r2SCAN gives low-temperature phase MnBi [P63/mmc] a bulk modulus B$_0$ of 49 GPa.
r2SCAN gives a neutral vacant Cu site in Al$_2$CuPd [#225] (Cu-rich) an E$_f$ of 0.21 eV.
r2SCAN predicts that the BeAgNaSiS$_4$ (230) surface [#7] (remark: perhaps lowered by a distortion) has a surface formation energy of 0.38 J/m2.
DD-RSH-CAM with spin-orbit coupling gives tetragonal rutile SnO$_2$ a calculated bandgap of 4.14 eV. In the lab, SnO2 (P42/mnm) shows a band gap of 3.6 eV (tetragonal).
HSE06 predicts that CoPSe [#61] has a calculated bandgap of 1.47 eV.
r2SCAN gives InCu$_{21}$Rh$_6$RuMg$_{13}$ [#146] a calculated density of 6.77 g cm⁻³, an energy relative to the most stable decomposition products of 40 meV/atom, a cohesive energy of the solid of 3.65 eV/atom and a Fermi-level density of states of 0.44 per eV per atom.
the study of adsorption in BEEF-vdW (on RPBE's structures) predicts that the (112) surface of TiAl2Si [P42/mmc] has a standard deviation of the hydrogen adsorption energy over the BEEF-vdW ensemble of 0.07 eV, a standard deviation of the nitrogen adsorption energy over the BEEF-vdW ensemble of 0.40 eV and a spread of the difference between the H* and N* binding energies across the BEEF-vdW ensemble of 0.37 eV.
r2SCAN+rVV10 predicts that Ga$_5$Zn$_4$CsTe$_3$Se$_3$S$_6$ [#1] has a shear modulus of 24 GPa and a tensile modulus of 60 GPa.
r2SCAN gives Cd$_7$Mg$_8$AgTe$_{16}$ [#81] a ΔE$_f$ of -0.76 eV/atom.
r2SCAN predicts that a neutral vacant O site in dolomite-type MgSnB$_2$O$_6$ (O-rich) has an E$_f$ of 5.67 eV.
r2SCAN gives Al$_{19}$Ga$_2$NiLaNa$_2$O$_{35}$ [#2] a calculated density of 3.93 g cm⁻³ and a cohesive energy of the solid of 6.14 eV/atom.
r2SCAN predicts that Hf$_3$CO [#160] has a shear modulus of 126 GPa and a tensile modulus of 310 GPa.
r2SCAN predicts that the BeNi$_4$Ta (113) surface [#129] (spin-restricted) has an E$_{vac}$ − E$_F$ of 5.01 eV.
r2SCAN gives ordered Mg$_{0.2}$Hg$_{0.8}$Se$_{0.2}$S$_{0.8}$ [#82] a calculated bandgap of 0.47 eV.
r2SCAN predicts that CoGa2Al [Cmmm] has a calculated density of 6.03 g cm⁻³, an energy relative to the most stable decomposition products of 63 meV/atom, a cohesive energy of the solid of 3.71 eV/atom and a Fermi-level density of states of 0.38 per eV per atom.
r2SCAN+rVV10 gives KTi3Sb5 [P6/mmm] a bulk modulus B$_0$ of 35 GPa.
HSE06 predicts that Li$_2$NaBO$_3$ [#11] has a calculated bandgap of 6.34 eV.
r2SCAN+rVV10 gives ZrTe$_4$ [#124] a lowest antisite pair formation energy of 3.76 eV.
r2SCAN+U gives CdV$_2$O$_6$H$_2$ [#62] a shear modulus of 42 GPa and a tensile modulus of 108 GPa.
r2SCAN gives the GaZn$_2$Li$_5$N$_4$ (112) surface [#82] (remark: may be polar) a surface formation energy of 1.14 J/m2.
r2SCANh gives Cd3Zn4Al4Se12 [P1] a cell volume per atom of 25.3 Å^3/atom.
a fit to the RPA's screening (on r2SCAN's bands) gives ScTlSe$_2$ [#166] a range-separation parameter of 1.23 Å⁻¹.
PBEsol gives Ga$_5$Ti$_2$Ge [#115] a shear modulus of 84 GPa and a tensile modulus of 202 GPa.
HSE06, as a correction to r2SCAN+rVV10 predicts that the (010) surface of Cs2LiAlAs2 [Ibam] has an ionization potential from the HSE06 hybrid functional of 1.65 eV and an E$_{vac}$ − E$_{CBM}$ (HSE06, most stable face) of -0.44 eV.
r2SCAN gives LaSiO3 [P21/c] (no spin) a ΔE$_f$ of -3.17 eV/atom.
r2SCAN+U gives VMg$_6$O$_8$ [#225] a ΔE$_f$ of -2.92 eV/atom.
HSE06 gives CaTh(PO4)2 [Pmmn] a calculated direct band gap of 7.27 eV.
the study of doping limits (r2SCAN+rVV10, against HSE06's band edges) predicts that B$_2$C$_3$N$_6$ [#167] has a p-type Fermi-level pinning energy above the valence-band maximum of 1.40 eV.
r2SCAN predicts that MnV$_2$Zr$_2$HfGe$_3$ [#59] has a bulk modulus B$_0$ of 132 GPa.
r2SCAN gives the (01-15) surface of CsNO3 [R3m] a surface formation energy of 0.12 J/m2.
HSE06 predicts that CdAgAsS$_3$ [#95] has a cell volume per atom of 21.4 Å^3/atom.
r2SCAN predicts that AlCo$_4$Ge$_3$ [#146] has a shear modulus of 97 GPa and a tensile modulus of 246 GPa.